Simulation summary

We ran DFT-HSE06 on Sn on Si's site next to interstitial N in diamond cubic Si (space group Fd-3m) (in its lowest form at each charge) and found that its transition level ε(-1/0) measured from the VBM is 1.04 eV, its ∂(ε(0/-1) − E_VBM)/∂P is -18 meV/GPa and its pressure coefficient of EC − ε(0/-1) is 0 meV/GPa. We ran r2SCAN ΔSCF on an O atom (of a hydroxyl; neighbours Zn at 2.01 Å (which has 4 O), Zn at 2.05 Å (5 O), In at 2.25 Å (4 O); H at 0.978 Å; 0.98 Å from the defect) at interstitial H (charge -1; as a hydroxyl; nearest metals Zn at 2.3 Å, Ga at 2.5 Å, Zn at 2.6 Å, In at 2.8 Å and Zn at 2.9 Å) in amorphous In-Ga-Zn-O (In:Ga:Zn = 4:2:3) (remark: a learned potential made the glass; it may ionize in a larger cell; metals trap two of the electrons, and in HSE06 such forms are almost never as stable as charge +1; includes a lasting rearrangement of the glass; without the cell's charged background, about 0.2 eV higher per unit of positive charge) and found that its O 1s binding energy relative to the average for oxygen in the defect-free film is 0.90 eV. When LaAlO₃ (perovskite) ((001) film at +3% biaxial strain, space group Imma, pseudocubic axes a ≤ b, single domain at 0 K and fixed strain) is calculated with DFT (LDA) (remark: not checked against measurements), the mean zero-frequency dielectric permittivity ε(0) is 30.6, the out-of-plane ε(0) is 23.2, the a-axis static dielectric constant is 34.2, the zero-frequency dielectric constant for E ∥ b is 34.3 and the c-axis static κ is 23.2. When MgCp2 adsorbed on β-Si3N4(0001) with 6.0 F and 6.0 NH per nm² (coverage 0.67 per nm², intact) is calculated with r2SCAN+rVV10 (remark: not checked against measurements), the adsorption energy, defined as E(adsorbate/surface) − E(surface) − E(free adsorbate) is -0.53 eV. When the reaction Ru(dmpd)* + O* → Ru(CH3C(CH)CHC(CH2)CH3)* + OH* on Ru(10-15) (dmpd: 2,4-dimethylpentadienyl) is calculated with harmonic transition-state theory on rev-vdW-DF2 (remark: this method missed its lab check on barriers), the log10 of the forward rate coefficient in s⁻¹ per surface site at 200 °C, for unit coverages of the reactants is -3.7, the log10 of the forward rate coefficient in s⁻¹ per surface site at 300 °C, for unit coverages of the reactants is -0.8, the log10 of the forward rate coefficient in s⁻¹ per surface site at 400 °C, for unit coverages of the reactants is 1.2 and the base-10 logarithm of the per-site reverse rate constant in s⁻¹ at 300 °C and unit coverages is -1.8. When Be/Hf co-substituted AlN in the layered hexagonal phase, kept flat, with cation-site fractions of 16.7% and 16.7%, respectively (zero stress, one Al₃₂Be₈Hf₈N₄₈ special quasirandom structure (SQS)) is calculated with r2SCAN+rVV10, the average effective coordination number of N is 4.1 and the mean interatomic distance from N to its bonded neighbors is 1.939 Å. When the gas-phase reaction BiH2(SiH3) → BiH + SiH4 is calculated with PBE0-D3(BJ) (remark: not checked against measurements; spin-orbit coupling is treated only roughly), the ΔH_rxn at 298 K is 51.5 kJ/mol and the reaction entropy at a temperature of 298 K and a pressure of 1 bar is 104 J/(mol K). We ran HSE06 ΔSCF on r2SCAN geometries on a vacancy of As next to a vacancy of Ga in CuAu-I ordered InGaAs2 (space group P-4m2) (In and Ga in alternate (001) planes (the real alloy is mostly random), charge -2, atom: In with 3 As at 2.69 to 2.76 Å and 1 In at 3.02 Å, 2.1 Å from the defect) (remark: such values missed their lab check, which had only other elements; one k-point can split like atoms by about 0.3 eV) and found that its In 3d core-electron binding energy shift (ΔCEBE) relative to the pristine lattice is -0.38 eV.